Simulation summary

Q: What does PBE+D3(BJ) give for Se5SnTe3W3 (Pm)?
A: The average of the 6 shortest interatomic distances from the Sn site is 2.745 angstrom.

Q: What does DFT (PBE) give for HfO4Sn (P2/c)?
A: The average of the 6 shortest interatomic distances from the Sn site is 2.093 angstrom.

Task: estimate the DFT (PBEsol) result for ordered Sn0.75Si0.25O2 (P2/m).
Answer: average of the 6 shortest interatomic distances from the Sn site 2.055 angstrom

Task: estimate the DFT (PBEsol) result for BaO6PbSn2 (Pm).
Answer: average of the 6 shortest interatomic distances from the Sn site 2.064 angstrom

Q: What does DFT (PBEsol) give for SSe2Sn6Te3 (C2/m)?
A: The average of the 6 shortest interatomic distances from the Sn site is 3.044 angstrom.

Q: What does DFT (r2SCAN) give for ordered Ge0.75Sn0.25O2 (C2/m)?
A: The average of the 6 shortest interatomic distances from the Sn site is 2.035 angstrom.

Q: What does DFT (r2SCAN) give for ordered Sn0.25Si0.75O2 (C2/m)?
A: The average of the 6 shortest interatomic distances from the Sn site is 2.012 angstrom.

Q: What does rVV10 give for VSnTe4 (P2/m) (remark: not the ground state)?
A: The average of the 6 shortest interatomic distances from the Sn site is 3.056 angstrom.

Task: estimate the DFT (PBEsol) result for HfO8Sn3 (P2).
Answer: average of the 6 shortest interatomic distances from the Sn site 2.079 angstrom

Task: estimate the PBE+D3(BJ) result for Hf3SnS8 (P2/m).
Answer: average of the 6 shortest interatomic distances from the Sn site 2.577 angstrom

Q: What does PBE+D3(BJ) give for PtSe4Sn (P2/m)?
A: The average of the 6 shortest interatomic distances from the Sn site is 2.716 angstrom.

Q: What does DFT (PBEsol) give for O6RuSnSr2 (C2/m)?
A: The average of the 6 shortest interatomic distances from the Sn site is 2.062 angstrom.

Q: What does DFT (PBE) give for CdSSnTe (R3m) (fixed PbCdSTe cell)?
A: The average of the 6 shortest interatomic distances from the Sn site is 3.106 angstrom.

Q: What does PBE+D3(BJ) give for ordered SnS0.75Se1.25 (Cm)?
A: The average of the 6 shortest interatomic distances from the Sn site is 2.675 angstrom.

Q: What does DFT (PBEsol) give for O6SnSr2Ti (Pmm2) (remark: doubtful)?
A: The average of the 6 shortest interatomic distances from the Sn site is 2.014 angstrom.